{"formula": "CrMo2WN4", "sg": "P3m1, no. 156", "case": "uniaxial ε_[0001] = -4.5%, ε⊥ = 0", "xc": "DFT-PBEsol", "density of states within about 0.2 eV of the Fermi level [states/eV per atom]": 0.485, "energy relative to the unstrained cell [meV/atom]": 55.01, "uniaxial stress, positive in tension [GPa]": -43.05}
{"formula": "HfZrS4", "sg": "P21/m", "xc": "HSE06@PBE", "calculated band gap [eV]": 1.87}